Task: estimate the r²SCAN+rVV10 result for an unsupported 8-cation-layer Hf0.5Zr0.5O2 (110) slab cleaved from the monoclinic P21/c phase (alternating Hf/Zr layers, NH substituted for O at 3 site(s) per 38 Å² cell on each side) (remark: not checked against measurements).
Answer: mean bond length of NH bound to 3 cations (at the surface) 2.23 Å, mean Bader charge of NH bound to 3 cations (at the surface) -1.21 e, mean bond length of NH2 bound to 2 cations (at the surface) 2.31 Å, mean Bader charge of NH2 bound to 2 cations (at the surface) -0.65 e, mean bond length of O bound to 3 cations (at the surface) 2.13 Å and mean Bader charge of O bound to 3 cations (at the surface) -1.33 e

Q: What does r²SCAN+rVV10 give for a Pca2_1 ZrO2 (111) slab in vacuum (5 cation layers) (polarization along c, NH substituted for O on both surfaces, 2 per surface per 46 Å² cell) (remark: not checked against measurements)?
A: The mean bond length of NH bound to 3 cations (at the polarization's positive face) is 2.30 Å, the mean Bader charge of NH bound to 3 cations (at the polarization's positive face) is -1.25 e, the mean bond length of O bound to 2 cations (at the polarization's positive face) is 2.02 Å, the mean Bader charge of O bound to 2 cations (at the polarization's positive face) is -1.29 e, the mean bond length of O bound to 3 cations (at the polarization's positive face) is 2.15 Å and the mean Bader charge of O bound to 3 cations (at the polarization's positive face) is -1.36 e.

Task: estimate the r²SCAN+rVV10 result for an unsupported 8-cation-layer HfO2 (011) slab cleaved from the monoclinic P21/c phase (3 O replaced by NH on each surface per 37 Å² cell) (remark: not checked against measurements).
Answer: mean bond length of NH bound to 3 cations (at the surface) 2.29 Å, mean Bader charge of NH bound to 3 cations (at the surface) -1.25 e, mean bond length of NH2 bound to 2 cations (at the surface) 2.30 Å, mean Bader charge of NH2 bound to 2 cations (at the surface) -0.62 e, mean bond length of O bound to 3 cations (at the surface) 2.11 Å and mean Bader charge of O bound to 3 cations (at the surface) -1.33 e